First-principles data

- monoclinic W4SSe6Te [#8]: r2SCAN+D3(BJ) (remark: doubtful) electron band mass 0.50 mₑ